First-principles data

r²SCAN+rVV10 predicts that lone platinum atom on a free-standing one-layer 1T-TiS2 membrane with one missing S atom in the top face (as-landed position, atom supplied from below) (remark: this method missed its lab check) has a z coordinate relative to the sheet's mid-plane of -1.39 Å.

r²SCAN+rVV10 gives one Hf atom on a free-standing 1H-MoS2 sheet with a MoS3 vacancy complex cut from the top side, three S neighbours of the missing Mo being absent (as-landed position, atom supplied from below) (remark: this method missed its lab check) a z coordinate relative to the sheet's mid-plane of -0.17 Å.

r²SCAN+rVV10 gives one Ni atom on free-standing monolayer h-BN with a 21.8° tilt boundary of pentagons and heptagons, with B-B bonds (where it lands from below) (remark: this method missed its lab check) a z coordinate relative to the sheet's mid-plane of -1.34 Å.

r²SCAN+rVV10 gives lone antimony atom on a free-standing one-layer 1T-HfS2 membrane with one missing S atom in the top face (transition state for permeation through the layer) a z coordinate relative to the sheet's mid-plane of -0.67 Å, a Bader charge of Sb of -0.15 e, a minimum Sb–S separation of 2.54 Å, a minimum Sb–Hf separation of 2.71 Å and a deformation energy of the sheet of 4.61 eV.

r²SCAN+rVV10 gives single Cd atom on freestanding monolayer h-BN with one N vacancy (transition state for permeation through the layer) a z coordinate relative to the sheet's mid-plane of -0.47 Å, a Bader charge of Cd of 0.49 e, a Cd magnetic moment (Hirshfeld) of 0.14 Bohr magnetons, a total magnetisation of 1 Bohr magnetons, a minimum Cd–N separation of 2.04 Å and a minimum Cd–B separation of 2.10 Å.

r²SCAN+rVV10 gives lone aluminum atom on a free-standing one-layer 1T-HfS2 membrane with one missing S atom in the top face (as-landed position, atom supplied from below) (remark: this method missed its lab check) a z coordinate relative to the sheet's mid-plane of -3.08 Å.

r²SCAN+rVV10 predicts that one V atom on free-standing monolayer 1H-WS2 with one S vacancy in the upper face (where it lands from below) (remark: this method missed its lab check) has a z coordinate relative to the sheet's mid-plane of -2.90 Å.

r²SCAN+rVV10 gives one Ti atom on free-standing monolayer 1H-MoSe2 with a vacancy of one Mo and three of its Se neighbours (cut from the upper face) (where it lands from above) (remark: this method missed its lab check) a z coordinate relative to the sheet's mid-plane of 0.14 Å.

r²SCAN+rVV10 predicts that single Pd atom on freestanding 1H-MoS2 monolayer with two adjacent S vacancies in the top S layer (adatom arriving from the upper side, at its relaxed position) (remark: this method missed its lab check) has a z coordinate relative to the sheet's mid-plane of 1.91 Å.

r²SCAN+rVV10 gives lone palladium atom on a free-standing one-layer 1T-ZrS2 membrane with one missing S atom in the top face (adatom arriving from the upper side, at its relaxed position) (remark: this method missed its lab check) a z coordinate relative to the sheet's mid-plane of 1.56 Å.

r²SCAN+rVV10 gives one silver atom on free-standing monolayer 1H-WSe2 with one tungsten vacancy (transition state for permeation through the layer) a z coordinate relative to the sheet's mid-plane of -0.15 Å, a Bader charge of Ag of 0.34 e, an Ag magnetic moment (Hirshfeld) of 0.04 Bohr magnetons, a total magnetisation of 1 Bohr magnetons, a minimum Ag–Se separation of 2.65 Å and a minimum Ag–W separation of 3.20 Å.

r²SCAN+rVV10 predicts that one Mo atom on free-standing monolayer 1H-MoS2 with one S vacancy in the upper face, at 6% biaxial tension (where it lands from below) (remark: this method missed its lab check) has a z coordinate relative to the sheet's mid-plane of -1.14 Å.

r²SCAN+rVV10 predicts that one Cu atom on free-standing monolayer 1H-MoTe2 with O in place of one Te of the upper face (where it lands from above) (remark: this method missed its lab check) has a z coordinate relative to the sheet's mid-plane of 2.57 Å.

rev-vdW-DF2 predicts that Ta/1H-TaS2 monolayer with one upper-face S monovacancy (one Ta atom, no substrate) (transition state for permeation through the layer) has a z coordinate relative to the sheet's mid-plane of -0.40 Å, a Bader charge of Ta of 1.38 e, a Ta magnetic moment (Hirshfeld) of 0.00 Bohr magnetons, a total magnetisation of 0 Bohr magnetons, a minimum Ta–S separation of 2.38 Å and a smallest Ta···Ta distance of 2.72 Å.

r²SCAN+rVV10 predicts that one Ta atom on free-standing monolayer 1T-PtS2 with one S vacancy in the upper face (where it lands from below) (remark: this method missed its lab check) has a z coordinate relative to the sheet's mid-plane of -2.13 Å.

r²SCAN+rVV10 predicts that single Sr atom on freestanding 1H-MoS2 monolayer with two adjacent S vacancies in the top S layer (adatom arriving from the upper side, at its relaxed position) (remark: this method missed its lab check) has a z coordinate relative to the sheet's mid-plane of 2.77 Å.

r²SCAN+rVV10 gives one bismuth atom on free-standing monolayer 1H-WSe2 with one tungsten vacancy (at its most stable site) a z coordinate relative to the sheet's mid-plane of 0.00 Å, a Bader charge of Bi of 1.08 e, a Bi magnetic moment (Hirshfeld) of 0.01 Bohr magnetons, a total magnetisation of 1 Bohr magnetons, a minimum Bi–Se separation of 2.74 Å and a minimum Bi–W separation of 3.27 Å.

rev-vdW-DF2 gives Cu/1H-TaS2 monolayer with one upper-face S monovacancy (one Cu atom, no substrate) (adatom arriving from the upper side, at its relaxed position) (remark: the same calculation in r2SCAN+rVV10 missed its lab check) a z coordinate relative to the sheet's mid-plane of 1.71 Å.

r²SCAN+rVV10 gives one Mn atom on a free-standing 1H-WSe2 sheet with a WSe3 vacancy complex cut from the top side, three Se neighbours of the missing W being absent (as-landed position, atom supplied from below) (remark: this method missed its lab check) a z coordinate relative to the sheet's mid-plane of -0.36 Å.

r²SCAN+rVV10 predicts that one Zn atom on unsupported monolayer hexagonal BN containing a Stone-Wales defect (adatom arriving from the upper side, at its relaxed position) (remark: this method missed its lab check; the atom heals the defect) has a z coordinate relative to the sheet's mid-plane of 3.24 Å.

r²SCAN+rVV10 gives lone antimony atom on a free-standing one-layer 1T-SnS2 membrane with one missing S atom in the top face (adatom arriving from the upper side, at its relaxed position) (remark: this method missed its lab check) a z coordinate relative to the sheet's mid-plane of 2.03 Å.

rev-vdW-DF2 gives Cs/1H-NbS2 monolayer with one upper-face S monovacancy (one Cs atom, no substrate) (adatom arriving from the upper side, at its relaxed position) (remark: the same calculation in r2SCAN+rVV10 missed its lab check) a z coordinate relative to the sheet's mid-plane of 3.22 Å.

r²SCAN+rVV10 gives lone antimony atom on a free-standing one-layer 1T-HfSe2 membrane with one missing Se atom in the top face (as-landed position, atom supplied from below) (remark: this method missed its lab check) a z coordinate relative to the sheet's mid-plane of -3.24 Å.

r²SCAN+rVV10 gives Ta adatom on a free-standing InSe monolayer containing a single top-layer Se vacancy (transition state for permeation through the layer) a z coordinate relative to the sheet's mid-plane of -0.55 Å, a Bader charge of Ta of 0.86 e, a Ta magnetic moment (Hirshfeld) of 0.64 Bohr magnetons, a total magnetisation of 1 Bohr magnetons, a minimum Ta–Se separation of 2.64 Å and a minimum Ta–In separation of 2.76 Å.

r²SCAN+rVV10 predicts that one Hf atom on free-standing monolayer 1H-WS2 with O in place of one S of the upper face (where it lands from above) (remark: this method missed its lab check) has a z coordinate relative to the sheet's mid-plane of 2.32 Å.

r²SCAN+rVV10 predicts that one Bi atom on unsupported monolayer hexagonal BN containing a Stone-Wales defect (adatom arriving from the upper side, at its relaxed position) (remark: this method missed its lab check; the atom heals the defect) has a z coordinate relative to the sheet's mid-plane of 3.53 Å.

r²SCAN+rVV10 gives Li adatom on a free-standing GaSe monolayer containing a single top-layer Se vacancy (transition state for permeation through the layer) a z coordinate relative to the sheet's mid-plane of -1.71 Å, a Bader charge of Li of 0.85 e, a Li magnetic moment (Hirshfeld) of 0.01 Bohr magnetons, a total magnetisation of 1 Bohr magnetons, a minimum Li–Se separation of 2.32 Å and a minimum Li–Ga separation of 2.42 Å.

r²SCAN+rVV10 predicts that one Ga atom on free-standing monolayer 1H-WS2 with one S vacancy in the upper face (at the transition state for passing through) has a z coordinate relative to the sheet's mid-plane of -0.64 Å, a Bader charge of Ga of 0.41 e, a Ga magnetic moment (Hirshfeld) of 0.02 Bohr magnetons, a total magnetisation of 1 Bohr magnetons, a minimum Ga–S separation of 2.14 Å and a minimum Ga–W separation of 2.32 Å.

r²SCAN+rVV10 predicts that In/1H-MoSe2 monolayer with one upper-face Se monovacancy (one In atom, no substrate) (as-landed position, atom supplied from below) (remark: this method missed its lab check) has a z coordinate relative to the sheet's mid-plane of -3.84 Å.

r²SCAN+rVV10 predicts that one Ni adatom on defective free-standing monolayer 1T-PtSe2 (one Pt vacancy) (as-landed position, atom supplied from below) (remark: this method missed its lab check) has a z coordinate relative to the sheet's mid-plane of -1.23 Å.

r²SCAN+rVV10 gives Fe/1H-MoS2 monolayer with one upper-face S monovacancy (one Fe atom, no substrate) (as-landed position, atom supplied from below) (remark: this method missed its lab check) a z coordinate relative to the sheet's mid-plane of -2.83 Å.

r²SCAN+rVV10 predicts that Ag adatom on free-standing O-doped 1H-MoS2 monolayer (one upper-face S replaced by O) (transition state for permeation through the layer) has a z coordinate relative to the sheet's mid-plane of -0.10 Å, a Bader charge of Ag of 0.16 e, an Ag magnetic moment (Hirshfeld) of 0.05 Bohr magnetons, a total magnetisation of 1 Bohr magnetons, a minimum Ag–S separation of 2.34 Å and a minimum Ag–Mo separation of 2.43 Å.